| crystal | functional | result |
|---|---|---|
| Rh Σ11(113) GB + H_i (site 1) + H_i (site 2) | LDA (Quantum ESPRESSO, on a learned potential's structure, mesh ang: 45) | GB segregation energy E_seg per defect -0.14 eV; grain boundary energy 0.2 J/m² |
| N-segregated Σ3(111) Co GB (9-fold cell, interstitial site 1) | r²SCAN (our DFT code, mesh ang: 32) | GB segregation energy E_seg per defect -0.15 eV |
| Ru (10-11) GB + 2 N (interstitial, sites 2 and 3) | LDA (VASP, on a learned potential's structure, mesh ang: 32) | GB segregation energy E_seg per defect -0.75 eV; grain boundary energy -1.22 J/m² |
| Σ5(210) Cu GB co-doped with S (interstitial position 3) and C (compact substitutional position) in a cell 2 times the base size | r²SCAN (our DFT code, on a learned potential's structure, mesh ang: 32) | GB segregation energy E_seg per defect -0.49 eV; grain boundary energy 0.46 J/m² |
| a Σ13(510) grain boundary in Cu with C in hole 2 | r²SCAN (VASP, on a learned potential's structure, mesh ang: 45) | GB segregation energy E_seg per defect -0.77 eV |
| a Σ17(530) grain boundary in Mo, second form, with its roomy atom taken out and its tight atom taken out | PET-MAD (a learned potential) | GB segregation energy E_seg per defect -2.80 eV; grain boundary energy 1.785 J/m²; grain-boundary free volume 0.168 Å |
| Σ9(114) grain boundary in Co (structure 2) with C at interstitial sites 1 and 3 | LDA (VASP, mesh ang: 32) | GB segregation energy E_seg per defect -0.13 eV; grain boundary energy 1.11 J/m² |
| Cl-doped Ir Σ11(332) grain boundary (loose and tight sites both substituted) | r²SCAN (VASP, on a learned potential's structure, coarse mesh) | GB segregation energy E_seg per defect -2.72 eV |
| (10-15) ruthenium grain boundary decorated with an interstitial S atom in void 3 and a substitutional C atom on the dilated lattice site | DFT-r2SCAN | GB segregation energy E_seg per defect -1.37 eV; grain-boundary free volume 0.703 Å |
| Σ27(115) Cu GB with S_Cu at the small-volume site | r²SCAN (our DFT code, on a learned potential's structure, grain ang: 14, mesh ang: 48) | GB segregation energy E_seg per defect -0.5 eV |
| ruthenium (10-13) grain boundary interstitially co-doped with carbon (sites 1 and 3) and oxygen (site 2) | r²SCAN (VASP, on a learned potential's structure, coarse mesh) | GB segregation energy E_seg per defect -0.74 eV; grain boundary energy -0.7 J/m² |
| S-decorated Σ3(111) GB in Mo (interstitial position 1) | r²SCAN (our DFT code, on a learned potential's structure, mesh ang: 24) | GB segregation energy E_seg per defect -2.32 eV; grain boundary energy -0.0400 J/m² |
| a Σ5(310) grain boundary in Mo with C in hole 1 and C in hole 2, in a 2-fold cell | LDA (Quantum ESPRESSO, on a learned potential's structure, mesh ang: 32) | GB segregation energy E_seg per defect -2.05 eV; grain boundary energy -0.29 J/m² |
| 2-fold supercell of the Σ9(221) cobalt grain boundary with sulfur in interstice 1 and fluorine substituted at the tight site | DFT-r2SCAN | GB segregation energy E_seg per defect -1.27 eV; grain boundary energy 0.18 J/m²; grain-boundary free volume 0.896 Å; RA 1.104 fΩ m² |
| Σ3(112) grain boundary in Ir with B in hole 1 and S for its roomy atom and Si for its tight atom | DFT-r2SCAN | GB segregation energy E_seg per defect -1.27 eV; grain boundary energy -2.41 J/m²; grain-boundary free volume 2.25 Å |
| a Σ5(310) grain boundary in Mo with O for its tight atom | r²SCAN (our DFT code, on a learned potential's structure, mesh ang: 24) | GB segregation energy E_seg per defect -2.33 eV |
| a (21-30) grain boundary in Ru with O in hole 1 | DFT-r2SCAN | GB segregation energy E_seg per defect -2.18 eV; grain-boundary free volume 0.423 Å |
| a Σ7(123) grain boundary in Ir with P in hole 2 and C in hole 3 | LDA (VASP, on a learned potential's structure, grain ang: 13, mesh ang: 32, relaxed ang: 9) | GB segregation energy E_seg per defect -1.18 eV |
| a Σ19(116) grain boundary in Mo with O in hole 3 and S for its roomy atom and O for its tight atom | PET-MAD (a learned potential) | GB segregation energy E_seg per defect -2.07 eV; grain boundary energy -1.38 J/m²; grain-boundary free volume 1.12 Å |
| Σ11(113) grain boundary in rhodium with sulfur replacing the host atom at the most spacious site | PET-MAD (a learned potential) | GB segregation energy E_seg per defect -1.07 eV; grain-boundary free volume 1.19 Å |
| a (11-22) grain boundary in Ru with C in hole 2 and C in hole 3 | HSE06 (our DFT code, on a learned potential's structure, coarse mesh) | GB segregation energy E_seg per defect -1.02 eV; grain boundary energy -0.53 J/m² |
| a Σ13(320) grain boundary in Cu with O in hole 3 | DFT-r2SCAN | GB segregation energy E_seg per defect -1.16 eV; grain boundary energy 0.0400 J/m²; grain-boundary free volume 0.624 Å; RA 0.744 fΩ m² |
| Σ13(134) boundary in iridium with one nitrogen atom in interstice 3, another replacing the host atom at the tight site and fluorine replacing the host atom at the loose site | DFT-r2SCAN | GB segregation energy E_seg per defect -0.9 eV; grain boundary energy 0.7 J/m²; grain-boundary free volume 1.26 Å |
| a Σ13(320) grain boundary in W with its roomy atom taken out and its tight atom taken out | r²SCAN (our DFT code, on a learned potential's structure, mesh ang: 32) | GB segregation energy E_seg per defect -1.89 eV; grain boundary energy 3.977 J/m² |